Simulation summary

Formula, Symmetry, Method, Remark, Energy of mixing from SnSiTe3 and PbSiTe3 in the P-31m structure [meV/atom]
SnPbSi2Te6, #149, r²SCAN+rVV10, doubtful: the cell and its end members may not have kept one structure, -16.57